Calculated properties

dried amorphous SiO2 with 1.4 × 10¹⁴ free OH/cm² and strained, exposed surface Si, reaction [C6H6N]* + Ru(tmm)(CO)3 → [C6H6N]Ru(tmm)(CO)2* + CO (Ru(tmm)(CO)3 = tricarbonyl(trimethylenemethane)ruthenium) at a full inhibitor layer of aniline (bound by aniline → C6H6N* + H*; 1.4 per nm²), supercell area 1.45 nm², p_gas = 10 Pa by transition-state theory on r²SCAN+rVV10 (remark: not checked against measurements; an unconfirmed saddle; one patch of a glass that a learned potential made; the slab has a lower form; with estimated vibrations) -> log10 of the site-normalised net rate (s⁻¹) at 150 °C, parallel reactions not considered -16.1, log10 of the site-normalised net rate (s⁻¹) at 250 °C, parallel reactions not considered -13.2, log10 of the site-normalised net rate (s⁻¹) at 350 °C, parallel reactions not considered -11.3
Mo(110) (clean surface), reaction MoOF4 → MoOF3* + F* at a full inhibitor layer of acetylacetone (enol) (bound by Hacac → C5H7O2* + ½ H2; 3.3 per nm²), supercell area 1.54 nm², p_gas = 10 Pa by transition-state theory on r²SCAN+rVV10 (remark: not checked against measurements; each molecule is taken to wait as the bound ion; from a constrained structure, not a true saddle; other bonds change too; the adsorbed precursor is ionized, so this holds only at about one per cell; the product can fall back, so it assumes a further step that takes 1 s; the top may be a constrained point on the way into the layer; with estimated vibrations) -> log10 of the site-normalised net rate (s⁻¹) at 250 °C, parallel reactions not considered -2.2, log10 of the site-normalised net rate (s⁻¹) at 400 °C, parallel reactions not considered -4.2, log10 of the site-normalised net rate (s⁻¹) at 550 °C, parallel reactions not considered -5.8
amorphous Si3N4 with surface densities of 4.3 NH2 and 4.3 NH per nm², reaction N-H* + MoCp2H2 → N-MoH2(C5H5)* + CpH (MoCp2H2 = bis(cyclopentadienyl)dihydridomolybdenum) at a full inhibitor layer of acetylacetone (enol) (bound by Hacac + NH2* → C5H7O2* + NH3; 3.4 per nm²), supercell area 1.16 nm², p_gas = 10 Pa by transition-state theory on optB88-vdW//r²SCAN+rVV10 (remark: not checked against measurements; a structure isn't fully relaxed; from a constrained structure, not a true saddle; its edge-sharing tetrahedra may be unusually reactive; one patch of a glass that a learned potential made; the final products' energy is unknown; the slab has a lower form; with estimated vibrations) -> log10 of the site-normalised net rate (s⁻¹) at 150 °C, parallel reactions not considered -84.4, log10 of the site-normalised net rate (s⁻¹) at 250 °C, parallel reactions not considered -68.6, log10 of the site-normalised net rate (s⁻¹) at 350 °C, parallel reactions not considered -57.8
Ru(0001) (clean surface), reaction Ru(tmm)(CO)3 → C7H5O3Ru* + H* (by C-H scission; Ru(tmm)(CO)3 = tricarbonyl(trimethylenemethane)ruthenium) at a full inhibitor layer of 1,2,4-triazole (bound by triazole → C2H3N3*; 3.8 per nm²), supercell area 1.57 nm², p_gas = 10 Pa by transition-state theory on rev-vdW-DF2//r²SCAN+rVV10 (remark: not checked against measurements; assumes that the H is carried off; with estimated vibrations) -> log10 of the site-normalised net rate (s⁻¹) at 150 °C, parallel reactions not considered -8.7, log10 of the site-normalised net rate (s⁻¹) at 250 °C, parallel reactions not considered -7.3, log10 of the site-normalised net rate (s⁻¹) at 350 °C, parallel reactions not considered -6.3
amorphous Al2O3 with 7.2 OH per nm², carrying the product of MoF6 → MoF5* + F* (with one of the surface's O pulled off it and onto the Mo in the product's settled form, so that the unit has no bond to the surface), reaction MoOF5* + H2 → MoHF5(OH)*, supercell area 1.11 nm², p_gas = 10 Pa by transition-state theory on rev-vdW-DF2//r²SCAN+rVV10 (remark: not checked against measurements; one patch of a glass that a learned potential made; the precursor's own reaction is doubtful; the product can fall back, so it assumes a further step that takes 1 s; the slab has a lower form; with estimated vibrations) -> log10 of the site-normalised net rate (s⁻¹) at 150 °C, parallel reactions not considered -27.8, log10 of the site-normalised net rate (s⁻¹) at 250 °C, parallel reactions not considered -24.7, log10 of the site-normalised net rate (s⁻¹) at 350 °C, parallel reactions not considered -22.6, log10 of the site-normalised net rate (s⁻¹) at 450 °C, parallel reactions not considered -21.1
W(110) (clean surface), reaction C5H7O2* + H2O → Hacac + OH* at a full inhibitor layer of acetylacetone (enol) (bound by Hacac → C5H7O2* + ½ H2; 2.7 per nm²), supercell area 1.48 nm², p_gas = 10 Pa by transition-state theory on r²SCAN+rVV10 (remark: this method missed its lab check on layers' densities and losses; the loss may only thin the layer) -> log10 of the site-normalised net rate (s⁻¹) at 150 °C, parallel reactions not considered -20.7, log10 of the site-normalised net rate (s⁻¹) at 250 °C, parallel reactions not considered -15.1, log10 of the site-normalised net rate (s⁻¹) at 350 °C, parallel reactions not considered -11.3, log10 of the site-normalised net rate (s⁻¹) at 450 °C, parallel reactions not considered -8.5
clean TiN(100), reaction [C6H13S]* + MoCl5 → Cl* + [C6H13S]MoCl4 at a full inhibitor layer of hexanethiol (bound by HexSH → C6H13S* + ½ H2; 5.6 per nm²), less one molecule per cell,, supercell area 1.78 nm², p_gas = 10 Pa by transition-state theory on r²SCAN+rVV10 (remark: not checked against measurements; from a constrained structure, not a true saddle; the adsorbed precursor is ionized, so this holds only at about one per cell; the products lie above the transition state; with estimated vibrations) -> log10 of the site-normalised net rate (s⁻¹) at 250 °C, parallel reactions not considered 4.1, log10 of the site-normalised net rate (s⁻¹) at 400 °C, parallel reactions not considered 3.5, log10 of the site-normalised net rate (s⁻¹) at 550 °C, parallel reactions not considered 2.7
a-HfO2 with a surface OH coverage of 6.7 per nm², reaction [C4H9S]* + HfI4 → I* + [C4H9S]HfI3 at a full inhibitor layer of butanethiol (bound by BuSH + OH* → C4H9S* + H2O; 3.3 per nm²), less one molecule per cell,, supercell area 1.19 nm², p_gas = 10 Pa by transition-state theory on r²SCAN+rVV10 (remark: not checked against measurements; from a constrained structure, not a true saddle; in the adsorbed product the ligand only bridges to the surface; one patch of a glass that a learned potential made; with estimated vibrations) -> log10 of the site-normalised net rate (s⁻¹) at 150 °C, parallel reactions not considered -0.2, log10 of the site-normalised net rate (s⁻¹) at 250 °C, parallel reactions not considered 3.4, log10 of the site-normalised net rate (s⁻¹) at 350 °C, parallel reactions not considered 3.8
Cu(111) (clean surface), reaction HfCp(NMe2)3 → C11H22HfN3* + H* (by C-H scission; HfCp(NMe2)3 = (cyclopentadienyl)tris(dimethylamido)hafnium) at a full inhibitor layer of 1,2,4-triazole (bound by triazole → C2H2N3* + ½ H2; 5.4 per nm²), less one molecule per cell,, supercell area 1.48 nm², p_gas = 10 Pa by transition-state theory on r²SCAN+rVV10 (remark: not checked against measurements; assumes that the H is carried off; the inhibitors move aside, over an unknown barrier; with estimated vibrations) -> log10 of the site-normalised net rate (s⁻¹) at 150 °C, parallel reactions not considered 4.1, log10 of the site-normalised net rate (s⁻¹) at 250 °C, parallel reactions not considered 4.1, log10 of the site-normalised net rate (s⁻¹) at 350 °C, parallel reactions not considered 3.8